formula; system; functional; remark; alloy formation energy referenced to the corresponding CaBiS2F and BaBiS2F sheets [meV/atom]
BaCaBi2S4F2; atomically thin sheet; PBEsol; doubtful: it includes the strain energy of another functional's geometry; 13.47